With HSE, we obtain for Mg replacing Hf adjacent to C replacing O in ferroelectric orthorhombic HfO2 (charge +1, spin 1/2, on the O site with 3 Hf at a mean 2.10 Å, about C1 symmetry, nucleus: O with 1 Mg at 2.03 Å and 3 Hf at 2.14 to 2.22 Å, 3.21 Å from the atom with the most spin) (remark: the electron may be partly the host's own) a ¹⁷O isotropic hyperfine coupling constant of -8.73 MHz, an axial component of the ¹⁷O hyperfine tensor, (A∥ − A_iso)/2 of -2.07 MHz, a ¹⁷O nuclear quadrupole coupling e²Qq/h of 1.47 MHz, a quadrupole asymmetry parameter of 0.20, a spin density integrated over the atom's Voronoi cell of 0.019 electrons and an atomic s spin population ρs (PAW sphere) of 0.001 electrons.